{"compound": "clean Si(001)-(2×1) surface, εxx = εyy = −1.5%", "system": "reaction GeH4(g) → GeH3* + H* (dissociative adsorption) at the two atoms of one dimer (bare Si and bare Si), 2.29 nm² cell", "method": "transition-state theory on HSE06-D3(BJ)//r2SCAN+rVV10", "remark": "r2SCAN+rVV10 missed its lab check on barriers", "log10 of the rate of crossing the barrier in s⁻¹ (from the gas at 1 Torr, per free site, 400 °C)": 3.7, "log10 of the rate of crossing the barrier in s⁻¹ (from the gas at 1 Torr, per free site, 600 °C)": 3.6, "log10 of the rate of crossing the barrier in s⁻¹ (from the gas at 1 Torr, per free site, 800 °C)": 3.5, "log10 of the rate of crossing the barrier in s⁻¹ (from the gas at 1 Torr, per free site, 1000 °C)": 3.5, "log10 of the rate constant of crossing the barrier in s⁻¹ (from the adsorbed state, 400 °C)": 9.4, "log10 of the rate constant of crossing the barrier in s⁻¹ (from the adsorbed state, 600 °C)": 10.0}
{"compound": "amorphous-phase SiO2, θ(F) = 4.1 nm⁻²", "system": "ligand transfer F* + SiCl4 → Cl* + SiFCl3, which hands Cl to a top Si atom (originally bonded to 3 O and 1 F), 1.45 nm² cell", "method": "transition-state theory on RPBE//r2SCAN+rVV10", "remark": "r2SCAN+rVV10 missed its lab check on barriers; one patch of a glass that a learned potential made", "log10 of the rate of crossing the barrier in s⁻¹ (from the gas at 1 Torr, per free site, 150 °C)": -28.6, "log10 of the rate of crossing the barrier in s⁻¹ (from the gas at 1 Torr, per free site, 250 °C)": -23.0, "log10 of the rate of crossing the barrier in s⁻¹ (from the gas at 1 Torr, per free site, 350 °C)": -19.1}